With r2SCAN+rVV10, we obtain for the etch step (*Si)2(*SiH)Si(NH2) + HF(g) → (*Si)2SiF(NH2) + *SiH2 (HF breaking the Si-Si dimer bond) on Si(100)-(2×1) saturated with coadsorbed NH2 and H (one of each per dimer, NH2 in a same-side arrangement along the row) (cell area 1.18 nm²) a zero-point correction to the activation barrier (from the adsorbed state) of -0.18 eV, a zero-point correction to the transition-state energy (relative to the separated reactants) of -0.08 eV, a zero-point correction to the adsorption energy before reaction of 0.1 eV and a zero-point correction to the reaction energy (from the separated reactants to the product) of 0.03 eV.
With r2SCAN+rVV10, we obtain for the etch step (*O)3SiF + HF(g) + H2O(g) → (*O)2SiF2 + *OH + H2O(g) (HF breaking the Si-O back bond, with H2O as the proton's relay) on OH-covered amorphous SiO2 (4.1 nm⁻²) (1.45 nm² cell, Si site starting with one 1.58 Å bond to F and 1.60, 1.61 and 1.63 Å bonds to O) (remark: one patch of a glass that a learned potential made; one site of one small amorphous model; the reference surface relaxed to a lower form; the surface is metastable, as it has a lower form) a zero-point correction to the activation barrier (from the adsorbed state) of -0.01 eV, a zero-point correction to the transition-state energy (relative to the separated reactants) of 0.16 eV, a zero-point correction to the co-adsorption energy of both molecules before reaction of 0.17 eV and a zero-point correction to the reaction energy (from the separated reactants to the separated products) of 0.09 eV.